Simulation summary

TM predicts that substitutional tantalum on the titanium site (TaTi) in Ti2InN MAX phase (sublattice concentration 1/16) has a density of states within about 0.4 eV of the Fermi energy of 0.512 states/eV per atom.